Calculated properties

According to PET-OMat-S (machine-learned potential), zinc-blende SiGe has a VRH shear modulus G of 53.24 GPa, a VRH-averaged elastic modulus E of 128.3 GPa, a second-order elastic constant C11 of 125.0 GPa, a second-order elastic constant C12 of 46.08 GPa and a second-order elastic constant C44 of 65.07 GPa.
At the PET-OMat-S (machine-learned potential) level, LaCd2Ge2 [P-3m1] shows a VRH shear modulus G of 18.09 GPa, a VRH-averaged elastic modulus E of 48.96 GPa, a second-order elastic constant C11 of 96.64 GPa, a second-order elastic constant C12 of 39.61 GPa, a second-order elastic constant C13 of 37.65 GPa and a second-order elastic constant C33 of 79.06 GPa.
At the SevenNet-0 (machine-learned potential) level, TaNbV4 [F-43m] shows a VRH shear modulus G of 47.26 GPa, a VRH-averaged elastic modulus E of 131.8 GPa, a second-order elastic constant C11 of 265.3 GPa, a second-order elastic constant C12 of 179.3 GPa, a second-order elastic constant C44 of 50.34 GPa and a Poisson's ratio from the Hill-averaged bulk and shear moduli of 0.394.
According to SevenNet-l3i5 (machine-learned potential), wurtzite CuI [P63mc] has a VRH shear modulus G of 13.66 GPa, a VRH-averaged elastic modulus E of 36.88 GPa, a second-order elastic constant C11 of 58.88 GPa, a second-order elastic constant C12 of 34.13 GPa, a second-order elastic constant C13 of 28.05 GPa and a second-order elastic constant C33 of 71.23 GPa.
According to PET-OMAD-S+D3(BJ) (machine-learned potential), Sc2Te2ClI [P3m1] has a VRH shear modulus G of 18.46 GPa, a VRH-averaged elastic modulus E of 46.03 GPa, a second-order elastic constant C11 of 63.86 GPa, a second-order elastic constant C12 of 14.16 GPa, a second-order elastic constant C13 of 19.87 GPa and a second-order elastic constant C33 of 41.02 GPa.
At the PET-OMAD-S (machine-learned potential) level, Hf3Ta2Nb2N7 [R3m] shows a VRH shear modulus G of 140.1 GPa, a VRH-averaged elastic modulus E of 359.6 GPa, a second-order elastic constant C11 of 446.8 GPa, a second-order elastic constant C12 of 147.2 GPa, a second-order elastic constant C13 of 227.4 GPa and a second-order elastic constant C33 of 389.9 GPa.
At the SevenNet-l3i5 (machine-learned potential) level, Ni3Pd [Pmmn] shows a VRH shear modulus G of 53.33 GPa, a VRH-averaged elastic modulus E of 146.4 GPa, an E − E(Fm-3m) of -82.01 meV atom⁻¹, a Poisson's ratio from the Hill-averaged bulk and shear moduli of 0.373, an isotropic aggregate VP of 5.206 km s⁻¹ and an isotropic aggregate VS of 2.343 km s⁻¹.
According to GGA-PBE, B1 ZnO has a VRH shear modulus G of 61.86 GPa, a VRH-averaged elastic modulus E of 165.0 GPa, a second-order elastic constant C11 of 219.9 GPa, a second-order elastic constant C12 of 138.4 GPa and a second-order elastic constant C44 of 81.86 GPa. Experiment gives ZnO (P63mc) a Young's modulus of 119 GPa (ceramic, 298 K, 0.5% porosity). Experiment gives ZnO (hexagonal, P63mc) a shear modulus of 45 GPa (polycrystal, 293 K).
According to PET-MAD-S 1.6 (machine-learned potential), SiGe7 [P3m1] has a VRH shear modulus G of 39.56 GPa, a VRH-averaged elastic modulus E of 98.64 GPa, a second-order elastic constant C11 of 122.0 GPa, a second-order elastic constant C12 of 41.98 GPa, a second-order elastic constant C13 of 29.56 GPa and a second-order elastic constant C33 of 138.3 GPa.
According to PET-OMAD-S (machine-learned potential), CdZnSe2 [P3m1] has a VRH shear modulus G of 19.92 GPa, a VRH-averaged elastic modulus E of 53.35 GPa, a second-order elastic constant C11 of 80.34 GPa, a second-order elastic constant C12 of 43.21 GPa, a second-order elastic constant C13 of 37.84 GPa and a second-order elastic constant C33 of 101.2 GPa.
According to PBE+D3(BJ), zinc-blende AlP [F-43m] has a VRH shear modulus G of 48.82 GPa, a VRH-averaged elastic modulus E of 123.4 GPa, an E − EWZ of -5.36 meV atom⁻¹, a Poisson's ratio from the Hill-averaged bulk and shear moduli of 0.264 and an empirical Vickers hardness estimate of 7.371 GPa. In the lab, AlP (F-43m) shows a microindentation hardness of 5.5 GPa.
According to MACE-MPA-0 (machine-learned potential), ZnHg4S5 [I-4m2] has a VRH shear modulus G of 16.51 GPa, a VRH-averaged elastic modulus E of 44.66 GPa, a second-order elastic constant C11 of 78.55 GPa, a second-order elastic constant C12 of 26.19 GPa, a second-order elastic constant C13 of 45.28 GPa and a second-order elastic constant C33 of 64.63 GPa.
According to rigid-ion Morse (force field), MgCoO2 [P3m1] has a VRH shear modulus G of 31.42 GPa, a VRH-averaged elastic modulus E of 86.53 GPa, a second-order elastic constant C11 of 170.6 GPa, a second-order elastic constant C12 of 111.3 GPa, a second-order elastic constant C13 of 98.67 GPa and a second-order elastic constant C33 of 124.0 GPa.
According to PET-OMat-S (machine-learned potential), CoPtPd2Ni4 [P4mm] has a VRH shear modulus G of 77.30 GPa, a VRH-averaged elastic modulus E of 203.5 GPa, a second-order elastic constant C11 of 253.3 GPa, a second-order elastic constant C12 of 146.6 GPa, a second-order elastic constant C13 of 154.6 GPa and a second-order elastic constant C33 of 241.9 GPa.
According to SevenNet-l3i5 (machine-learned potential), Mn3Co4Ni [Amm2] has a VRH shear modulus G of 107.0 GPa and a VRH-averaged elastic modulus E of 271.4 GPa.
At the PET-OMat-S (machine-learned potential) level, In2PAs [Pm] shows a VRH shear modulus G of 28.41 GPa, a VRH-averaged elastic modulus E of 72.22 GPa, a Poisson's ratio from the Hill-averaged bulk and shear moduli of 0.271, an empirical Vickers hardness estimate of 4.290 GPa, an isotropic aggregate VP of 4.266 km s⁻¹ and an isotropic aggregate VS of 2.391 km s⁻¹.
At the PET-MAD-S 1.6 (machine-learned potential) level, WZr3Si4 [Pm] shows a VRH shear modulus G of 89.42 GPa and a VRH-averaged elastic modulus E of 225.7 GPa.
According to EAM (force field), Fe4CoPdNi2 [P4/mmm] (remark: doubtful: it relaxed to a cell whose proportions differ from the given one's by over 8%) has a VRH shear modulus G of 54.21 GPa, a VRH-averaged elastic modulus E of 146.0 GPa, a second-order elastic constant C11 of 269.5 GPa, a second-order elastic constant C12 of 58.14 GPa, a second-order elastic constant C13 of 147.4 GPa and a second-order elastic constant C33 of 185.2 GPa.
At the MACE-MPA-0 (machine-learned potential) level, Pb3ZrNb2O9 [Pm] shows a VRH shear modulus G of 35.55 GPa and a VRH-averaged elastic modulus E of 95.57 GPa.
At the DFT-LDA level, calcite-type InBO3 shows a VRH shear modulus G of 74.41 GPa, a VRH-averaged elastic modulus E of 195.9 GPa, a second-order elastic constant C11 of 343.5 GPa, a second-order elastic constant C12 of 154.7 GPa and a second-order elastic constant C13 of 127.4 GPa.
At the GGA-PBEsol level, rutile TiO2 [P42/mnm] shows a VRH shear modulus G of 112.1 GPa, a VRH-averaged elastic modulus E of 289.0 GPa, an E − E(C2/c) of -103.2 meV atom⁻¹ and a Poisson's ratio from the Hill-averaged bulk and shear moduli of 0.289. Measurements on TiO2 (P42/mnm) find a shear modulus of 110 GPa (rutile, 298 K), a Young's modulus of 290 GPa (rutile) and a Poisson's ratio of 0.28 (296 K, purity 99.6%, sample density 4.01 g/cm3).
According to MACE-MPA-0 (machine-learned potential), Ge2Si3C3Sn2 [R3m] has a VRH shear modulus G of 37.05 GPa, a VRH-averaged elastic modulus E of 99.49 GPa, a second-order elastic constant C11 of 150.8 GPa, a second-order elastic constant C12 of 83.08 GPa, a second-order elastic constant C13 of 71.11 GPa and a second-order elastic constant C33 of 200.4 GPa.
According to PET-MAD-S 1.6 (machine-learned potential), InAlAsSb [P3m1] (on the lattice of InAlPSb) has a VRH shear modulus G of 25.82 GPa, a VRH-averaged elastic modulus E of 68.50 GPa, a second-order elastic constant C11 of 103.5 GPa, a second-order elastic constant C12 of 53.01 GPa, a second-order elastic constant C13 of 38.25 GPa and a second-order elastic constant C33 of 127.4 GPa.
At the MACE-MPA-0 (machine-learned potential) level, Sc2MgCdAl2O8 [Pm] shows a VRH shear modulus G of 54.60 GPa, a VRH-averaged elastic modulus E of 146.8 GPa, a Poisson's ratio from the Hill-averaged bulk and shear moduli of 0.344, an isotropic aggregate VP of 7.421 km s⁻¹, an isotropic aggregate VS of 3.617 km s⁻¹ and a Debye temperature derived from elastic moduli of 534.2 K.